formula	symmetry	functional	cell volume per atom [Å³/atom]
Al6NiTi	C2, no. 5	HSEsol	14.6